Q: What does r2SCAN+rVV10 give for Pb(111) on In2O3(110) (bixbyite structure) (remark: this method failed a lab check: a work of adhesion's change between two substrates)?
A: The separation work is 1.02 J m-2, the work of adhesion W_ad (at most 2γ_metal) is 0.93 J m-2 and the angle of contact is 0 deg.

Q: What does r2SCAN+rVV10 give for P3121 Te(10-10) on R-3m RbErS2(10-14)?
A: The ideal work of separation (W_sep) is 0.35 J m-2, the minimum interfacial distance is 2.84 angstrom and the interface dipole potential is 0.72 eV.

Task: estimate the r2SCAN+rVV10 with HSE06 band edges result for monoclinic CuAl(001) on cubic SrF2(111) (remark: this method failed a lab check: a barrier's change between two metals on one substrate).
Answer: E_c − E_F at the interface 1.74 eV and E_F − E_v at the interface 7.33 eV

Task: estimate the r2SCAN+rVV10 with HSE06 band edges result for a cubic PbTiO3(110)/cubic GaN(110) heterostructure.
Answer: valence band lineup (PbTiO3 measured from GaN) -0.55 eV and conduction band lineup (PbTiO3 measured from GaN) -0.85 eV

Q: What does r2SCAN+rVV10 give for hexagonal Zr3Al3C5(0001) on a hexagonal Nb5N6(0001) substrate?
A: The ideal work of separation (W_sep) is 2.50 J m-2, the minimum interfacial distance is 2.08 angstrom and the contact potential difference Φ(Zr3Al3C5) − Φ(Nb5N6) is 1.13 eV.

Task: estimate the r2SCAN with HSE06 band edges result for α-FeSi2 on Si(001), with Zn segregated at the interface (remark: this method failed its lab check).
Answer: E_c − E_F at the interface 0.67 eV and E_F − E_v at the interface 0.45 eV

Q: What does r²SCAN give for a largely disordered TlZr gate electrode on Al2O3, with 4.5 O/nm² at the interface (remark: a learned potential made the glass)?
A: The metal work function after separation from the dielectric is 4.202 eV.

Task: estimate the HSE06 with r2SCAN's spin-orbit shift result for SnS on In2Se3-oct (remark: unreliable, as it has next to no gap).
Answer: calculated E_g(In2Se3-oct) 1.504 eV and calculated E_g(SnS) 2.126 eV

Q: What does r2SCAN with HSE06 band edges give for a largely disordered Ir3Sr gate electrode on Al2O3 (remark: a learned potential made the glass; doubtful)?
A: The E_F − E_v at the interface is 4.641 eV.

Task: estimate the r2SCAN+rVV10 result for the ML WSi2N4/Au(100) interface.
Answer: energy per unit area to separate the interface into unrelaxed slabs 0.487 J m-2, interlayer distance 3.114 angstrom, contact work function 5.141 eV and vacuum level change (sheet-covered minus bare surface) -0.786 eV

Task: estimate the r²SCAN result for Zr5Si3 on Si(111), with N segregated at the interface.
Answer: interface energy -0.36 J m-2

Task: estimate the r2SCAN+rVV10 result for P42/mnm RuO2(100) on I4/mmm In(001).
Answer: ideal work of separation (W_sep) 1.74 J m-2, minimum interfacial distance 2.06 angstrom and contact potential difference Φ(RuO2) − Φ(In) 1.65 eV

Q: What does HSE06 with spin–orbit coupling give for GaAs0.3125P0.6875/In0.375Al0.625As0.4375P0.5625 on a (001) GaAs substrate?
A: The conduction band lineup (In0.375Al0.625As0.4375P0.5625 measured from GaAs0.3125P0.6875) is -0.007 eV, the valence band lineup (GaAs0.3125P0.6875 measured from In0.375Al0.625As0.4375P0.5625) is 0.350 eV, the calculated E_g(GaAs0.3125P0.6875) is 1.656 eV and the calculated E_g(In0.375Al0.625As0.4375P0.5625) is 1.999 eV.

Q: What does r²SCAN give for AuSb2 on 4H-SiC(000-1)?
A: The interface energy is 1.66 J m-2.

Task: estimate the dielectric-dependent PBE0 result for amorphous Mg0.8Al0.2O1.1 on GaN (remark: a learned potential made the glass).
Answer: calculated dielectric film band gap (E_g) 6.067 eV

Q: What does r2SCAN+rVV10 give for a NiAl(110)/MnP-structured PtSi(011) stack (remark: this method failed its lab check)?
A: The separation work is 2.39 J m-2, the work of adhesion W_ad (at most 2γ_metal) is 2.39 J m-2 and the angle of contact is 79 deg.

Q: What does r²SCAN give for the Y0.7Lu0.3O1.5/GaN insulator-semiconductor interface (remark: a learned potential made the glass)?
A: The density of the insulating layer is 6.230 g/cm^3 and the electronic contribution to the insulator's dielectric constant is 3.750.

Q: What does a dielectric-dependent hybrid with spin–orbit coupling give for β-AlGaO3/β-Al0.75Ga1.25O3 on a (−201) β-Al0.75Ga1.25O3 substrate?
A: The conduction band lineup (β-Al0.75Ga1.25O3 measured from β-AlGaO3) is -0.262 eV, the calculated E_g(β-AlGaO3) is 6.275 eV and the calculated E_g(β-Al0.75Ga1.25O3) is 5.946 eV.

Q: What does r2SCAN+rVV10 with HSE06 band edges give for the ML ZrNCl/Ti(10-11) interface (remark: the sheet didn't stay whole; this method failed a lab check: a barrier's change between two contacts, against spectra)?
A: The E_c − E_F at the interface is -0.326 eV and the E_F − E_v at the interface is 3.207 eV.

Q: What does r2SCAN with hybrid band edges give for the Zr0.6Ga0.4O1.8/4H-SiC insulator-semiconductor interface (remark: a learned potential made the glass; this method failed a lab check: barrier for electrons)?
A: The electron tunneling barrier is 0.498 eV.

Q: What does r2SCAN+rVV10 give for P-4m2 InGaP2(001) [zincblende (100)] on P-3m1 La2O2S(01-11)?
A: The ideal work of separation (W_sep) is 0.91 J m-2, the minimum interfacial distance is 1.90 angstrom and the interface dipole potential is 1.54 eV.

Q: What does r2SCAN+rVV10 give for Pt(111) on SnO2(110) (rutile structure)?
A: The interfacial distance is 1.82 angstrom.

Task: estimate the r2SCAN+rVV10 result for Rh(111) on CaTiO3(001) (orthorhombic perovskite structure).
Answer: interfacial distance 1.89 angstrom

Task: estimate the r²SCAN result for Pd on 6H-SiC(000-1).
Answer: interface energy -0.30 J m-2